First-principles data

Calculations on the (10-11) surface of rhombohedral CoBe7Al4 [No. 166] with RPBE yield an E_ads(Cl) from RPBE of -1.44 eV, a RPBE Ead(OH) of -1.57 eV and a RPBE adsorption energy of Cl relative to that of OH of 0.14 eV.